Computed values

[r2SCAN+rVV10] one Ag atom on substrate-free monolayer 1H-WSe2 with an isolated O_Se point defect in the top Se sublayer, landing site when arriving from above, periodic 81-atom sheet: E_HOMO vs. vacuum level on the side with the atom = -4.37 eV, E_LUMO vs. vacuum level on the side with the atom = -3.81 eV
[HSE06+rVV10 on r2SCAN+rVV10 geometries] single Ru atom on free-standing ML 1H-WSe2 with one empty Se column, adsorbed state, 79-atom supercell of the sheet: E_HOMO vs. vacuum level on the side with the atom = -5.26 eV, E_LUMO vs. vacuum level on the side with the atom = -3.74 eV
[r2SCAN+rVV10] isolated Ga atom on a suspended pristine 1T-PtSe2 monolayer, adsorbed state, 48-atom supercell of the sheet (remark: the spin state depends on the k-mesh): E_HOMO vs. vacuum level on the side with the atom = -4.51 eV, E_LUMO vs. vacuum level on the side with the atom = -4.30 eV
[HSE06+rVV10 on r2SCAN+rVV10 geometries] K single atom on pristine GaSe monolayer, free-standing, adsorbed state, 64-atom supercell of the sheet (remark: the spin state depends on the k-mesh): E_HOMO vs. vacuum level on the side with the atom = -2.55 eV, E_LUMO vs. vacuum level on the side with the atom = -2.37 eV